Calculated properties

## MgZr6Bi2 in P-62m, (10-10) surface, 20.2 Å film
DFT-HSE06 results
work function: 3.38 eV

## L12 Fe3Ga in Pm-3m, Bi substituting for Ga, 1 in 8
HSE03 results
density of states within about 0.4 eV of the Fermi level: 0.466 states/eV per atom
spin polarisation near the Fermi level: -37.49 %
net spin moment of the cell: 65.53 μB
largest spin moment on one atom: 2.947 μB